Ge₃Sn₂SiN₈ (space group Pm, #6), +3% [100] uniaxial strain, lateral dimensions fixed by PBEsol+D3(BJ) -> electron effective mass m* 0.21 m_0
TaNbC2 (space group P-6m2), +3% uniaxial strain along [11-20], other dimensions held by DFT (PBE) -> mean nearest-neighbour distance 2.173 Å, d_min(Nb–first shell) 2.174 Å, longest Nb–neighbour distance in the first coordination sphere 2.216 Å
Sn₃GeSSe₇, atomically thin sheet by DFT (PBEsol) (remark: doubtful) -> electron affinity (EA) 5.4 eV
Pb₅SnS₄Se₂ (space group C2/m, #12) by DFT (PBE) (remark: doubtful: the gap is so narrow that the bands may be inverted) -> electron effective mass m* 0.13 m_0